## a free-standing (001) film of 5 cation layers cut from α-PbO2-type (Pbcn) GeO2, indexed on a 4.3 × 5.3 × 4.8 Å cell, bare
r²SCAN+rVV10 results
remark: this method missed its lab check
percent change in the distance between cation planes 1 and 2 with respect to the bulk (counting inward from each surface and averaging the two): 0.6 %
percent change in the distance between cation planes 2 and 3 with respect to the bulk (counting inward from each surface and averaging the two): 0.5 %

## anatase TiO₂ (100) (bulk I41/amd, free-standing slab, 4 cation layers), bare
r²SCAN+rVV10 results
remark: this method missed its lab check
percent change in the distance between cation planes 1 and 2 with respect to the bulk (counting inward from each surface and averaging the two): -21.5 %
percent change in the distance between cation planes 2 and 3 with respect to the bulk (counting inward from each surface and averaging the two): 21.5 %

## freestanding HfO₂ membrane with (110) faces and 4 cation layers, derived from the centrosymmetric Pbcn polymorph, indexed on a 4.9 × 5.7 × 5.2 Å cell, with 2 H2O taken up on each face per 39 Å² cell
r²SCAN+rVV10 results
remark: not checked against measurements
percent change in the distance between cation planes 1 and 2 with respect to the bulk (counting inward from each surface and averaging the two): 0.0 %
percent change in the distance between cation planes 2 and 3 with respect to the bulk (counting inward from each surface and averaging the two): 0.1 %

## freestanding (101)-oriented tetragonal ZrO₂ (P42/nmc) thin film with a thickness of 5 cation layers, indexed on a 3.6 × 3.6 × 5.2 Å cell, 2×1 cell, bare
r²SCAN+rVV10 results
remark: this method missed its lab check
percent change in the distance between cation planes 1 and 2 with respect to the bulk (counting inward from each surface and averaging the two): -1.8 %
percent change in the distance between cation planes 2 and 3 with respect to the bulk (counting inward from each surface and averaging the two): -0.3 %

## free-standing (111) slab of polar orthorhombic (Pca21) Hf₀.₅Zr₀.₅O₂ with 5 cation layers, polar axis c, Hf and Zr in alternate planes, with 2 × (O replaced by 2 F) on each face per 45 Å² cell
r²SCAN+rVV10 results
remark: not checked against measurements
cation layer 1–2 spacing change vs. bulk (layer 1 at the positive polar face): 0.8 %
cation layer 2–3 spacing change vs. bulk (layer 1 at the positive polar face): 0.6 %
cation layer 3–4 spacing change vs. bulk (layer 1 at the positive polar face): 0.7 %
cation layer 4–5 spacing change vs. bulk (layer 1 at the positive polar face): 1.1 %

## freestanding (101)-oriented rutile SnO₂ (P42/mnm) film 6 cation layers thick, in-plane lattice relaxed, with areas as cut, bare
r²SCAN+rVV10 results
remark: this method missed its lab check
percent change in the distance between cation planes 1 and 2 with respect to the bulk (counting inward from each surface and averaging the two): -0.6 %
percent change in the distance between cation planes 2 and 3 with respect to the bulk (counting inward from each surface and averaging the two): 1.6 %
percent change in the distance between cation planes 3 and 4 with respect to the bulk (counting inward from each surface and averaging the two): 0.8 %

## isolated slab of 6 cation layers cleaved from bulk Fm-3m fluorite CeO₂ parallel to (100), with 4 H2O taken up on each face per 29 Å² cell
r²SCAN+rVV10 results
remark: not checked against measurements
percent change in the distance between cation planes 1 and 2 with respect to the bulk (counting inward from each surface and averaging the two): 0.0 %
percent change in the distance between cation planes 2 and 3 with respect to the bulk (counting inward from each surface and averaging the two): 0.0 %
percent change in the distance between cation planes 3 and 4 with respect to the bulk (counting inward from each surface and averaging the two): 0.0 %

## isolated Al₂O₃(100) slab of 6 cation layers built from the θ phase (C2/m), indexed on a 11.8 × 2.9 × 5.6 Å cell, bare
r²SCAN+rVV10 results
remark: this method missed its lab check
percent change in the distance between cation planes 1 and 2 with respect to the bulk (counting inward from each surface and averaging the two): -0.1 %
percent change in the distance between cation planes 2 and 3 with respect to the bulk (counting inward from each surface and averaging the two): -0.9 %
percent change in the distance between cation planes 3 and 4 with respect to the bulk (counting inward from each surface and averaging the two): 0.0 %